Compound  Symmetry  Functional  Remark  Result
BeTe (001) with a Pt overlayer  -  r2SCAN with HSE06 band edges  this method failed a lab check: a barrier's change between two contacts on one III–V crystal; this method failed a lab check: a barrier's change between two nitrides or other such compounds on Si or Ge  n-type Schottky barrier 2.10 eV; p-type Schottky barrier 0.305 eV
413 MAX phase AlTi$_{4}$N$_{3}$ (0001)/cubic ZrOS (110)  -  r2SCAN+rVV10  this method failed a lab check: work of separation  work of separation (WoS) 2.69 J m⁻²
cubic TiRu (110) deposited on tetragonal ZrO$_{2}$ (100)  -  r2SCAN+rVV10 with HSE06 band edges  this method failed a lab check: a barrier's change between two metals on one substrate  n-type Schottky barrier 1.43 eV; p-type Schottky barrier 4.27 eV
R-3c PrAlO3(11-20) on F-43m InP(110)  -  r2SCAN+rVV10  -  work of separation (WoS) 0.874 J m⁻²; shortest nearest-neighbor distance across the interface 2.16 Å; interface dipole barrier -0.346 eV
hexagonal WN (10$\bar{1}$0) deposited on orthorhombic SrZrO$_{3}$ (010)  -  r2SCAN+rVV10 with HSE06 band edges  this method failed a lab check: a barrier's change between two metals on one substrate  n-type Schottky barrier 2.08 eV; p-type Schottky barrier 3.23 eV
orthorhombic YSi (111)/orthorhombic Ag$_{2}$SO$_{4}$ (011), lattice match 2  -  r2SCAN+rVV10  -  shortest nearest-neighbor distance across the interface 2.35 Å; interface dipole barrier -0.341 eV
Ba2 Ir3 O9  I23  DFT (r2SCAN)  -  epitaxial strain on SrTiO$_{3}$(001) (best simple match) 10.2 %
monoclinic As$_{2}$Te$_{3}$ (001)/rhombohedral GeSb$_{2}$Te$_{4}$ (0001)  -  r2SCAN+rVV10  -  work of separation (WoS) 0.314 J m⁻²; shortest nearest-neighbor distance across the interface 3.36 Å; interface dipole barrier 0.0891 eV
cubic GaSb (110)/orthorhombic Ta$_{3}$N$_{5}$ (001)  -  r2SCAN+rVV10  -  work of separation (WoS) 0.679 J m⁻²; shortest nearest-neighbor distance across the interface 1.96 Å; interface dipole barrier 0.376 eV
Zr2IrZn  Fm-3m  DFT (r2SCAN)  -  heat of formation -0.56 eV per atom
fcc Au (111) deposited on rhombohedral CaSnF$_{6}$ (01$\bar{1}$2)  -  r2SCAN+rVV10 with HSE06 band edges  this method failed a lab check: a barrier's change between two metals on one substrate  n-type Schottky barrier 1.77 eV; p-type Schottky barrier 6.20 eV
tetragonal HfH$_{2}$ (101)/bcc W (110)  -  r2SCAN+rVV10  -  work of separation (WoS) 3.75 J m⁻²; shortest nearest-neighbor distance across the interface 1.90 Å; work function difference (HfH$_{2}$ minus W) -1.16 eV
fcc Al (111)/monoclinic CoGe (100)  -  r2SCAN+rVV10  -  work of separation (WoS) 2.73 J m⁻²; shortest nearest-neighbor distance across the interface 2.43 Å; work function difference (Al minus CoGe) -0.667 eV
rhombohedral Tl$_{2}$O (0001)/rhombohedral RbHoS$_{2}$ (0001)  -  r2SCAN+rVV10  -  work of separation (WoS) 0.225 J m⁻²; shortest nearest-neighbor distance across the interface 3.61 Å; interface dipole barrier 2.12 eV
P63/mmc MnTe(0001) on Cmce P(010)  -  r2SCAN+rVV10  -  work of separation (WoS) 0.220 J m⁻²; shortest nearest-neighbor distance across the interface 3.57 Å; interface dipole barrier 0.0739 eV
tetragonal Ta$_{5}$Si$_{3}$ (110) deposited on chalcopyrite CuInTe$_{2}$ (110)  -  r2SCAN+rVV10 with HSE06 band edges  this method failed a lab check: a barrier's change between two metals on one substrate  n-type Schottky barrier 0.850 eV; p-type Schottky barrier -0.0184 eV
Ge (111) with a PtSi overlayer  -  r2SCAN with HSE06 band edges  -  n-type Schottky barrier 0.424 eV; p-type Schottky barrier 0.229 eV
Pb(001) on Al-ended Ti2AlC(0001) (211 MAX structure)  -  r2SCAN+rVV10  -  interfacial cleavage energy 1.13 J m⁻²; min(W$_{sep}$, 2γ_metal) 0.933 J m⁻²; contact angle 0 degrees; vertical distance across the interface 2.52 Å
As (01$\bar{1}$2)/1L MoSSe (S side down) junction  -  r2SCAN+rVV10  -  work per unit area to rigidly separate the interface 0.384 J m⁻²; out-of-plane spacing between the 2D layer and the electrode 3.18 Å; work function Φ of the contact 4.51 eV; shift of the vacuum level caused by the 2D overlayer -0.531 eV
Lu4 O9 Ra3  R$\bar{3}$m  DFT (r2SCAN)  -  heat of formation -3.42 eV per atom
Nb$_{0.7}$Ga$_{0.3}$O$_{2.2}$–GaN interface  -  r2SCAN with hybrid band edges  a learned potential made the glass  valence-edge offset (hole barrier) 1.37 eV
P-6m2 InSe(0001) on Fm-3m PoO2(111)  -  r2SCAN+rVV10  -  work of separation (WoS) 0.378 J m⁻²; shortest nearest-neighbor distance across the interface 3.45 Å; interface dipole barrier -0.469 eV
cubic TmMg (110)/1T'-MoTe$_{2}$ (001)  -  r2SCAN+rVV10  -  work of separation (WoS) 1.39 J m⁻²; shortest nearest-neighbor distance across the interface 2.80 Å; work function difference (TmMg minus MoTe$_{2}$) -0.863 eV
Pnma PbBi2S4(001) on F-43m GaAs(100), fit 2  -  r2SCAN+rVV10 with HSE06 band edges  -  barrier height for holes going from PbBi$_{2}$S$_{4}$ to GaAs -0.857 eV; barrier height for electrons going from GaAs to PbBi$_{2}$S$_{4}$ -0.881 eV
R-3m Th3N4(0001) on P63/mmc MoSe2(0001)  -  r2SCAN+rVV10  -  work of separation (WoS) 0.438 J m⁻²; shortest nearest-neighbor distance across the interface 3.22 Å; interface dipole barrier -0.0236 eV
Fm-3m Pt(111) on Pnma SnSe(100)  -  r2SCAN+rVV10 with HSE06 band edges  this method failed a lab check: a barrier's change between two metals on one substrate  n-type Schottky barrier 0.336 eV; p-type Schottky barrier 0.647 eV
hexagonal Ru$_{7}$B$_{3}$ (10$\bar{1}$0)/tetragonal Ba$_{4}$As$_{2}$O (001)  -  r2SCAN+rVV10  this method failed a lab check: work of separation  work of separation (WoS) 1.99 J m⁻²
P42/nmc ZrO2(101) on P21/c Ba2Bi2O5(100)  -  r2SCAN+rVV10 with HSE06 band edges  -  barrier height for holes going from ZrO$_{2}$ to Ba$_{2}$Bi$_{2}$O$_{5}$ -1.57 eV; barrier height for electrons going from Ba$_{2}$Bi$_{2}$O$_{5}$ to ZrO$_{2}$ 1.39 eV
trigonal CaZn$_{2}$P$_{2}$ (10$\bar{1}$1)/cubic PbTiO$_{3}$ (100)  -  r2SCAN+rVV10  -  work of separation (WoS) 1.20 J m⁻²; shortest nearest-neighbor distance across the interface 2.26 Å; interface dipole barrier 0.229 eV
WSi2N4 on MoS2  -  r2SCAN+rVV10 with HSE06 band edges  -  barrier height for electrons going from MoS$_{2}$ to WSi$_{2}$N$_{4}$ 1.19 eV
orthorhombic Ba$_{2}$ZnAs$_{2}$ (010) deposited on c-BN (110)  -  r2SCAN+rVV10 with HSE06 band edges  -  barrier height for holes going from Ba$_{2}$ZnAs$_{2}$ to BN 4.05 eV; barrier height for electrons going from BN to Ba$_{2}$ZnAs$_{2}$ -0.630 eV
hexagonal MoTe$_{2}$ (0001)/SiC (111)B (F$\bar{4}$3m)  -  r2SCAN+rVV10  -  work of separation (WoS) 0.689 J m⁻²; shortest nearest-neighbor distance across the interface 2.64 Å; interface dipole barrier -0.671 eV